Calculated properties

the reaction CF2CCHCCF* → CCCHCCF2* + F* on Al-terminated θ-CuAl2(001) by harmonic transition-state theory on r2SCAN+rVV10//rev-vdW-DF2 (remark: the same calculation in rev-vdW-DF2 missed its lab check on barriers; the saddle has no imaginary mode on a rigid slab; the saddle is mainly another motion than the bond's breaking) => log10 of the rate constant of the forward reaction in s⁻¹ at 200 °C 12.8, log10 of the rate constant of the forward reaction in s⁻¹ at 300 °C 12.7, log10 of the rate constant of the forward reaction in s⁻¹ at 400 °C 12.6, log10 k<sub>b</sub> (s⁻¹ per site, unit coverages) at 300 °C -6.4, log10 of the reactive sticking probability at 300 °C 0.0